DFT results

TiV2NbO8 in Pmmm by SevenNet-l3i5 (machine-learned potential) -> highest Γ-point phonon frequency of the simulation cell 711.1 1/cm
YAl₃Ga₂N₆ in Pmm2 by PET-OMAD-S (machine-learned potential) -> highest Γ-point phonon frequency of the simulation cell 737.6 1/cm
GaS in Pnnm by DFT-PBEsol -> highest Γ-point phonon frequency of the simulation cell 385.3 1/cm
AlN in Fm-3m by MACE-MPA-0 (machine-learned potential) -> highest Γ-point phonon frequency of the simulation cell 712.8 1/cm
AlPb₃ in Pm-3m by PET-MAD-S 1.6 (machine-learned potential) -> highest Γ-point phonon frequency of the simulation cell 72.79 1/cm
ordered PbTe₀.₇₅S₀.₂₅ in Pm-3m by MACE-MPA-0 (machine-learned potential) -> highest Γ-point phonon frequency of the simulation cell 79.97 1/cm
Hg4TeSe3 in P-43m by DFT (LDA) -> highest Γ-point phonon frequency of the simulation cell 186.0 1/cm, energy of mixing ΔE_mix (reference states: HgSe and HgTe, both in space group F-43m) 7.481 meV/atom
Sr₂HfZrO₆ in P4/mbm by DFT-PBEsol -> highest Γ-point phonon frequency of the simulation cell 814.6 1/cm
Sn5GeN8 in Pm by DFT-PBEsol -> highest Γ-point phonon frequency of the simulation cell 808.1 1/cm
AlIn₂GaTe₄ in I422 by PET-OMat-S (machine-learned potential) -> highest Γ-point phonon frequency of the simulation cell 178.4 1/cm
Sr₂Bi₂O₄BrCl in Amm2 by SevenNet-l3i5 (machine-learned potential) -> highest Γ-point phonon frequency of the simulation cell 545.9 1/cm, energy of mixing ΔE_mix (reference states: SrBiO₂Br and SrBiO₂Cl, both in space group Cmcm) 1.407 meV/atom
CsRbPb₂Cl₃IBr₂ in Pmm2 by MACE-MPA-0 (machine-learned potential) -> highest Γ-point phonon frequency of the simulation cell 231.5 1/cm
KAgAlF5 in Pmmm by DFT-PBEsol -> highest Γ-point phonon frequency of the simulation cell 636.1 1/cm
WZ AlAs by DFT-PBE -> highest Γ-point phonon frequency of the simulation cell 349.2 1/cm
ordered Si₀.₅Ge₀.₅O₂ in C222₁ by MACE-MPA-0 (machine-learned potential) -> highest Γ-point phonon frequency of the simulation cell 1064 1/cm, energy of mixing ΔE_mix (reference states: SiO₂ and GeO₂, both in space group P43212) 11.89 meV/atom
Pb4Sn2SeSTe4 in Cm by PET-OMat-S (machine-learned potential) -> highest Γ-point phonon frequency of the simulation cell 160.7 1/cm